| Compound | Method | Result |
|---|---|---|
| P63/mmc NiSb(10-10) on I-42d CuGaS2(110) | r2SCAN+rVV10 | minimum atom–atom distance between film and substrate 2.43 angstrom; interface dipole -0.30 eV |
| β-Al0.75In0.5Ga0.75O3/β-(Al0.25Ga0.75)2O3 heterostructure on β-Ga2O3(−201) | a dielectric-dependent hybrid + SOC | CBO (β-(Al0.25Ga0.75)2O3 − β-Al0.75In0.5Ga0.75O3) 0.129 eV; theoretical E_g(β-Al0.75In0.5Ga0.75O3) 4.969 eV; theoretical E_g(β-(Al0.25Ga0.75)2O3) 5.409 eV |
| TiSb/AlGaAs2(001) stack | DFT (r2SCAN) | specific interfacial energy 0.45 J/m2 |
| film of P4_2/nmc HfO2(001) on Fdd2 Ag2O3(010) | r2SCAN+rVV10 with HSE06 band edges | VBO (HfO2 − Ag2O3) -0.80 eV; CBO (HfO2 − Ag2O3) 3.80 eV |